Calculated properties

Co2VSi2 [I4/mmm]; vdW-DF3-opt2; mean atomic volume: 12.2 A^3/atom